We ran HSE06 ΔSCF on r2SCAN+rVV10 geometries on a C atom (bonded to 3 H and N; one of 4 alike) of intact adsorbed SiMe2(NMe2)2 on (101) facet of SiO2 in the α-cristobalite phase capped with 4.9 F per nm² (adsorption density 0.61 nm⁻²) (remark: its lab check passed, but had no case like this) and found that its BE(C 1s) relative to E_vac of the surface prior to adsorption (single-line experimental calibration) is 291.93 eV.
We ran HSE06 ΔSCF on r2SCAN+rVV10 geometries on a C atom (bonded to H, N and C; one of 2 alike) of intact adsorbed pyridine on aminated monoclinic HfO2(001), with 3.8 bridging NH2 and 3.8 bridging OH per nm² (coverage 0.95 per nm²) (remark: its lab check passed, but had no case like this; the surface is metastable, as it has a lower form; less sure, as electrons probably drifted into a level that the hole pulls down) and found that its BE(C 1s) relative to E_vac of the surface prior to adsorption (single-line experimental calibration) is 290.72 eV.
When a C atom (in C9H17N2Zr; bonded to H, 2 C and Zr; one of 5 alike) of the adsorbed product of the step O-H* + ZrCp(NMe2)3 → O-Zr(C5H5)(NMe2)2* + HNMe2 on (0001) face of alpha-phase Al2O3, hydroxylated to 5.1 terminally bound and 5.1 bridge-bonded OH per nm² (adsorption density 0.73 nm⁻²) is calculated with r2SCAN ΔSCF on r2SCAN+rVV10 geometries (remark: its lab check passed, but had no case like this; the product may have lower forms), the BE(C 1s) relative to E_vac of the surface prior to adsorption (single-line experimental calibration) is 290.60 eV.
We ran HSE06 ΔSCF on r2SCAN+rVV10 geometries on a C atom (bonded to H, N and C; one of 2 alike) of intact adsorbed pyridine on clean anatase TiO2(101) (adsorption density 0.86 nm⁻²) and found that its BE(C 1s) relative to E_vac of the surface prior to adsorption (single-line experimental calibration) is 291.48 eV.
We ran HSE06 ΔSCF on r2SCAN+rVV10 geometries on a C atom (in a molecule with no bond to the surface; bonded to N and 2 C; C-N 1.37 Å, C-C 1.40 to 1.41 Å) of intact adsorbed benzotriazole on β-Si3N4(0001) surface with 6.0 NH2 and 6.0 NH groups per nm² (adsorption density 0.67 nm⁻²) (remark: its lab check passed, but had no case like this) and found that its BE(C 1s) relative to E_vac of the surface prior to adsorption (single-line experimental calibration) is 289.68 eV.
We ran r2SCAN ΔSCF on r2SCAN+rVV10 geometries on a C atom (in CH4InO; bonded to 3 H and In) of the adsorbed product of the step O-InMe2* + H2O → O-InMe(OH)* + CH4 (earlier: InMe3 binds at O-H and loses Me as CH4) on hydroxylated bixbyite In2O3(111) surface with 3.4 bridging OH groups per nm² (adsorption density 0.56 nm⁻²) (remark: its lab check passed, but had no case like this; the product may have lower forms) and found that its BE(C 1s) relative to E_vac of the surface prior to adsorption (single-line experimental calibration) is 288.72 eV.